DFT results

When CdGePBi [I212121] is calculated with BEEF-vdW, the cell volume per atom is 29.6 A^3/atom. When CdAsP [I212121] is calculated with r2SCAN meta-GGA, the cell volume per atom is 23.9 A^3/atom.